formula & space group & system & functional & net spin moment [μ_B/atom] \\
\hline
MoRu2Co(11-20) & P-6m2 & 8.1 Å slab & HSE & 0.73 \\